DFT results

[rev-vdW-DF2] A15 Nb₃Ir, point defect Lu_Nb, 1-in-24 replacement: density of states within about 0.4 eV of the Fermi level = 0.736 states/eV per atom
[LDA] Ta₃TiC₂Sn₂ (P3m1, #156), neutral point defect V_C (next to 6 Ta), supercell size: 32 atoms: density of states within about 0.4 eV of the Fermi level = 0.536 states/eV per atom